At the PBE level, antimony substituting for mercury in CdHgTe2 in R3m, rhombohedral (1 out of 7) shows a theoretical largest eigenvalue gap in the neighborhood of the Fermi level of 0.503 eV and a theoretical ε(lowest unoccupied) − ε(highest occupied) of 0.000 eV. According to LDA, a neutral vacancy on the ruthenium sublattice (next to 4 Nb and 8 Ru) in TaNbRu6 in P4/mmm, tetragonal (32-atom simulation cell) has a DOS within ~0.4 eV of EF of 1.072 states/eV per atom. At the PBE level, YRe2GeC in Cmcm, orthorhombic shows a ΔEf of -0.3 eV per atom. According to PBEsol, TaMoN2 in P-3m1, trigonal has a DOS within ~0.4 eV of EF of 0.376 states/eV per atom. At the PBE+D3(BJ) level, a two-dimensional (2D) nanosheet of YBr3 in C2/m, monoclinic (layer count 2) shows a cleaving energy of 0.2 J m-2. According to HSE06, a sheet of BiSbSeTe2 in P2/m (2 layers) has a theoretical minimum vertical band gap of 0.755 eV. According to AM05, the (100) surface of HfTiN in Pmn21 (6.2 Å film) has an electron work function of 2.6 eV. According to PBEsol, FeB in Pnma, orthorhombic has a ΔEf of -0.5 eV per atom. When it is measured, the formation enthalpy is -0.3686 eV/atom (298 K).